{"compound": "triclinic Pd2Li13", "space_group": "P-1", "method": "r²SCAN", "ρ [g cm⁻³]": 1.925, "average distance from each atom to its closest neighbor [angstrom]": 2.667, "cell parameter a [angstrom]": 5.364, "cell length b [angstrom]": 7.155, "c-axis length [angstrom]": 7.514, "average Li-site bond length (12 nearest neighbors) [angstrom]": 2.952}
{"compound": "cubic W3Pt", "space_group": "Pm-3n", "system": "(001) plane strained biaxially by +1%", "method": "r²SCAN", "ρ [g cm⁻³]": 19.39, "average distance from each atom to its closest neighbor [angstrom]": 2.586, "shortest Pt nearest-neighbour distance [angstrom]": 2.798, "maximum first-shell bond length around platinum [angstrom]": 2.829, "out-of-plane strain ε⊥ for the (001) orientation [%]": -0.545}